DFT results

compound & symmetry & case & functional & remark & result \\
\hline
diamond cubic Si & Fd-3m & platinum-carbon pair (Pt_Si–C_i), net magnetization 1 μB (q = +1), 0 μB (q = 0), metastable geometry for q = 0 & DD-r2SCAN & the same atoms are lower as another defect; a lower electronic state was found; such values missed their lab check & full width at half maximum of the emission band at 0 K for electron capture at charge +1 0.11 eV; full width at half maximum of the emission band at 0 K for hole capture at charge 0 0.11 eV \\
monoclinic HfO2 & - & tin-hydrogen pair (Sn_Hf–H_i), net magnetization 0 μB (q = -1), 1 μB (q = -2), metastable geometry for q = -1 & r²SCAN & one charge is never the lowest (negative U); the pair isn't bound at some charges; the host also self-traps holes; such values missed their lab check & full width at half maximum of the emission band at 0 K for hole capture at charge -2 0.58 eV \\
monoclinic ZrO2 & P2_1/c & manganese-on-zirconium substitution (MnZr), spin-polarized, total moment 1 μB at charge state +2 and 2 μB at charge state +1 & DD-r2SCAN & the spin is unsure; may be a broken-symmetry spin state; such values missed their lab check & full width at half maximum of the emission band at 0 K for electron capture at charge +2 0.46 eV \\
wurtzite AlN & P6_3mc & boron-vacancy pair (BAl–VN), spin-polarized, total moment 1 μB at charge state +2 and 0 μB at charge state +1 & HSE06 & such values missed their lab check & full width at half maximum of the emission band at 0 K for electron capture at charge +2 0.57 eV \\
C & Fd-3m & Al on C's site next to a vacancy of C, net spin 1 μB at charge 0 and 2 μB at charge -1 & HSE06 & such values missed their lab check & full width at half maximum of the emission band at 0 K for electron capture at charge 0 0.22 eV; full width at half maximum of the emission band at 0 K for hole capture at charge -1 0.22 eV \\
beta-Si3N4 & - & phosphorus-oxygen pair (P_Si–O_i), spin-polarized, total moment 1 μB at charge state 0 and 0 μB at charge state -1 & r²SCAN & it has rearranged away from the named sites; such values missed their lab check & full width at half maximum of the emission band at 0 K for electron capture at charge 0 0.65 eV \\
ordered Hf0.5Zr0.5O2 & Pc & vacancy-vacancy pair (VO–VO), two O sites: 2 Hf + 2 Zr at d̄ = 2.19 Å, and 2 Hf + 2 Zr at d̄ = 2.19 Å, M = 1 μB (q = -1), 0 μB (q = -2), metastable at q = -2 & HISS & one charge is never the lowest (negative U); the host also self-traps holes; such values missed their lab check & full width at half maximum of the emission band at 0 K for hole capture at charge -2 0.44 eV \\
zircon-type HfSiO4 & - & germanium-on-hafnium substitution (GeHf), spin-polarized, total moment 1 μB at charge state -1 and 0 μB at charge state -2 & HSE06 & one charge is never the lowest (negative U); such values missed their lab check & full width at half maximum of the emission band at 0 K for electron capture at charge -1 0.64 eV; full width at half maximum of the emission band at 0 K for hole capture at charge -2 0.53 eV \\
β-Ga2O3 & C2/m & C on O's site next to a vacancy of O, on the O site with 3 Ga neighbours at a mean 1.91 Å and the O site with 4 Ga neighbours at a mean 2.01 Å, net spin 0 μB at charge 0 and 1 μB at charge -1 & HSE06 & one charge is never the lowest (negative U); one vibration describes it poorly; the host also self-traps holes; such values missed their lab check & full width at half maximum of the emission band at 0 K for hole capture at charge -1 0.45 eV \\
zinc-blende CdTe & F-43m & Re on Cd's site, net spin 1 μB at charge +2 and 0 μB at charge +1 & DD-r2SCAN & such values missed their lab check & full width at half maximum of the emission band at 0 K for electron capture at charge +2 0.12 eV; full width at half maximum of the emission band at 0 K for hole capture at charge +1 0.11 eV \\
B4 ZnO & - & bismuth-on-zinc substitution (BiZn), spin-polarized, total moment 1 μB at charge state +2 and 0 μB at charge state +1 & HSE06 & such values missed their lab check & full width at half maximum of the emission band at 0 K for electron capture at charge +2 0.44 eV \\
4H-SiC & P63mc & interstitial C next to interstitial O, net spin 1 μB at charge -1 and 0 μB at charge -2 & r²SCAN & such values missed their lab check & full width at half maximum of the emission band at 0 K for hole capture at charge -2 0.34 eV \\
α-Al2O3 & R-3c & gallium-vacancy pair (GaAl–VO), spin-polarized, total moment 1 μB at charge state -1 and 0 μB at charge state -2 & HSE06 & such values missed their lab check & full width at half maximum of the emission band at 0 K for hole capture at charge -2 0.63 eV \\
α-GaN & - & fluorine-sulfur pair (FN–SN), spin-polarized, total moment 1 μB at charge state +2 and 0 μB at charge state +1 & HISS & one charge is never the lowest (negative U); the pair isn't bound at some charges; such values missed their lab check & full width at half maximum of the emission band at 0 K for electron capture at charge +2 0.44 eV; full width at half maximum of the emission band at 0 K for hole capture at charge +1 0.45 eV \\
InGaZnO4 & P2/m & tin-zinc pair (SnIn–ZnGa), ordered cation arrangement, at the In site with 6 O nearest neighbours, mean distance 2.19 Å, net magnetization 1 μB in charge state +1 and 0 μB in charge state 0 & DD-r2SCAN & such values missed their lab check & full width at half maximum of the emission band at 0 K for electron capture at charge +1 0.52 eV \\
zircon-type ZrSiO4 & - & silicon vacancy (VSi), spin-polarized, total moment 1 μB at charge state -3 and 0 μB at charge state -4 & r²SCAN & one charge is never the lowest (negative U); such values missed their lab check & full width at half maximum of the emission band at 0 K for electron capture at charge -3 0.62 eV; full width at half maximum of the emission band at 0 K for hole capture at charge -4 0.43 eV \\
MgO & Fm-3m & Tc on Mg's site, net spin 3 μB at charge +2 and 2 μB at charge +1 & DD-r2SCAN & such values missed their lab check & full width at half maximum of the emission band at 0 K for hole capture at charge +1 0.74 eV \\
bixbyite In2O3 & Ia-3 & N on O's site next to a vacancy of O, net spin 1 μB at charge +2 and 0 μB at charge +1, in a metastable form at charge +2 & DD-r2SCAN & one charge is never the lowest (negative U); such values missed their lab check & full width at half maximum of the emission band at 0 K for electron capture at charge +2 0.46 eV \\
CaF2 & Fm-3m & fluorine vacancy (VF), spin-polarized, total moment 1 μB at charge state 0 and 0 μB at charge state -1 & DD-r2SCAN & such values missed their lab check & full width at half maximum of the emission band at 0 K for hole capture at charge -1 0.59 eV \\
zinc blende Si0.5Ge0.5 & F-43m & boron-vacancy pair (BSi–VSi), alloy with ordered site occupancy, spin-only moment 1 μ_B at charge state 0, 2 μ_B at charge state -1 & HISS & the spin is unsure; such values missed their lab check & full width at half maximum of the emission band at 0 K for electron capture at charge 0 0.10 eV; full width at half maximum of the emission band at 0 K for hole capture at charge -1 0.10 eV \\
alpha-quartz SiO2 & P3_221 & aluminum-fluorine pair (Al_Si–F_i), spin-polarized, total moment 1 μB at charge state -1 and 0 μB at charge state -2 & r²SCAN & it has rearranged away from the named sites; the pair isn't bound at some charges; such values missed their lab check & full width at half maximum of the emission band at 0 K for electron capture at charge -1 0.83 eV; full width at half maximum of the emission band at 0 K for hole capture at charge -2 0.54 eV \\
zinc blende ZnS & - & cobalt-on-zinc substitution (CoZn), spin-polarized, total moment 3 μB at charge state 0 and 2 μB at charge state -1 & r²SCAN & such values missed their lab check & full width at half maximum of the emission band at 0 K for hole capture at charge -1 0.20 eV \\
cassiterite (SnO2) & - & oxygen vacancy (VO), spin-polarized, total moment 1 μB at charge state +1 and 0 μB at charge state 0 & DD-r2SCAN & such values missed their lab check & full width at half maximum of the emission band at 0 K for hole capture at charge 0 0.48 eV \\
zinc blende GaSb & - & oxygen-on-antimony substitution (OSb), spin-polarized, total moment 0 μB at charge state +1 and 1 μB at charge state 0 & DD-r2SCAN & one charge is never the lowest (negative U); such values missed their lab check & full width at half maximum of the emission band at 0 K for electron capture at charge +1 0.05 eV \\